Simulation summary

Q: What does DFT-PBE give for CaSiB₂O₆ in P1?
A: The computed energy band gap is 5.19 eV.

Task: estimate the the RPA on the volume (on PBEsol's orbitals) result for zinc titanium nitride (ZnTiN₂) in P3m1.
Answer: RPA atomic volume 10.71 Å³/atom

Task: estimate the r2SCAN+U result for V₄O₅ in C2/m.
Answer: density ρ 5.17 g/cc and energy above the convex hull of competing phases 5 meV/atom

Task: estimate the PBEsol+DMFT at 600 K result for RhNiSr₂O₆ in Fm3̄m (double counting: following, kelvin: 600).
Answer: proportion of states on the magnetic ions at that gap's poorer edge 15 %

Q: What does DFT-r2SCAN give for ZnTe in F-43m?
A: The magnetic moment per atom is 0.00 μ_B/atom.

Task: estimate the r2SCAN+rVV10 result for vanadium difluoride (VF₂) in P3̄m1.
Answer: magnetic moment per atom 0.00 μ_B/atom

Task: estimate the DFT-HSE06 result for lead sulphide (PbS) in P6₃/mmc.
Answer: computed energy band gap 0.43 eV
In experiments on PbS (Fm-3m), the band gap is 0.4 eV (bulk).

Task: estimate the r2SCAN+rVV10 result for Gd3LuS6 in Pmma.
Answer: magnetic moment per atom 0.70 μ_B/atom

Q: What does DFT-PBE give for NdSrON in P2₁/c (remark: 4f moments left out)?
A: The magnetic moment per atom is 0.00 μ_B/atom.

Q: What does a learned potential, which relaxed it where DFT didn't give for Hg₃Tl₂Se₄ in C2/c?
A: The volume after relaxation with a machine-learning potential only is 26.88 Å³/atom, the MLFF formation energy at the MLFF-optimized geometry is -0.317 eV per atom and the ML-predicted energy above hull at the ML-relaxed geometry is -22 meV/atom.

Q: What does DFT-HSE06 give for LuAgNaF₅ in Pmc2₁?
A: The computed energy band gap is 4.80 eV.

Q: What does DFT-r2SCAN give for Mn2NiPtSb2 in Amm2?
A: The density ρ is 9.73 g/cc, the energy above the convex hull of competing phases is 302 meV/atom, the E_coh is 3.84 eV per atom and the DOS at EF is 0.44 per eV per atom.

Q: What does r2SCAN+U+V give for MnCs₂F₅ in P4/mmm (element: Mn)?
A: The average Hubbard interaction ⟨U⟩ by the linear-response (LR) method at the r2SCAN level is 4.85 eV and the mean extended Hubbard parameter V for metal–ligand pairs (r2SCAN, linear response) is 1.62 eV.

Task: estimate the r2SCAN+rVV10 result for NiFeO₃H in R3m.
Answer: magnetic moment per atom 0.00 μ_B/atom

Task: estimate the DFT-PBE result for SrCu2SiSe4 in Ama2.
Answer: density ρ 4.86 g/cc and E_coh 3.71 eV per atom

Task: estimate the HSE06 with spin-orbit coupling result for Cs2Au2Sb in P-3m1.
Answer: computed energy band gap 1.75 eV

Task: estimate the r2SCAN+rVV10 result for CuK₂P in Cmcm.
Answer: density ρ 2.82 g/cc, energy above the convex hull of competing phases -30 meV/atom and E_coh 2.81 eV per atom

Task: estimate the r2SCAN+U result for Ni₃Mg₂F₁₂ in R3̄ (remark: the magnetic order is undecided).
Answer: largest atomic magnetic moment 1.75 μB, magnetisation μ0M 0.25 T and energy of the lowest non-ferromagnetic order relative to the ferromagnetic state 0.0 meV per magnetic atom

Q: What does DFT-HSE06 give for lead(II) metasilicate (PbSiO₃) in Pcca?
A: The computed energy band gap is 4.42 eV.

Task: estimate the DFT-PBE result for γ-Ga in Cmcm.
Answer: density ρ 6.02 g/cc, energy above the convex hull of competing phases 23 meV/atom, E_coh 2.60 eV per atom and DOS at EF 0.374 per eV per atom
Experiment gives Ga (Cmce) a cohesive energy of 2.82 eV per atom (heat of atomization). Experiment gives Ga (α, Cmce) a density of 5.9 g/cm³.

Q: What does DFT-PBE give for AcUC₂H in Imma?
A: The magnetic moment per atom is 0.00 μ_B/atom.

Task: estimate the r2SCAN+rVV10 result for K9I8 in P-3m1.
Answer: heat of formation -1.58 eV per atom

Q: What does DFT-HSE06 give for marcasite-type ruthenium diphosphide?
A: The computed minimum direct energy gap is 1.78 eV.

Q: What does DFT-HSE06 give for NaAgO₂H₂ in C2/m?
A: The computed energy band gap is 2.94 eV.

Task: estimate the DFT-r2SCAN result for NiCoY in Imma.
Answer: heat of formation -0.21 eV per atom

Task: estimate the DFT-r2SCAN result for Tc₂ZnO₆ in P4₂/mnm.
Answer: largest atomic magnetic moment 1.18 μB, magnetisation μ0M 0.00 T and energy of the lowest non-ferromagnetic order relative to the ferromagnetic state -39 meV per magnetic atom

Task: estimate the DFT-PBE result for tellurium (Te) in F222.
Answer: magnetic moment per atom 0.00 μ_B/atom

Q: What does GW (G0W0@HSE06) give for CrKO₂F₃ in Pmm2?
A: The computed energy band gap is 4.82 eV.

Task: estimate the r2SCAN+rVV10 result for BaCu2Cl6 in P21.
Answer: density ρ 3.35 g/cc, energy above the convex hull of competing phases 67 meV/atom and E_coh 3.52 eV per atom

Task: estimate the DFT-HSE06 result for CaCuO2 in P4/mmm.
Answer: computed energy band gap 2.36 eV
In experiments on CaCuO2 (P4/mmm), the band gap is 1.5 eV.

Q: What does HSE06+D3 give for MoKrI3 in P63/mmc?
A: The heat of formation is -0.27 eV per atom.

Task: estimate the r2SCAN+rVV10 result for PdIBr in Pc.
Answer: heat of formation -0.31 eV per atom